[r2SCAN] ordered In0.5Ga0.5Al2ScO6 (P-1) (remark: doubtful: the cell and its end members may not have kept one structure): excess enthalpy over a mechanical mixture of P21/c InScAl2O6 and P21/c GaScAl2O6 = 11.66 meV atom⁻¹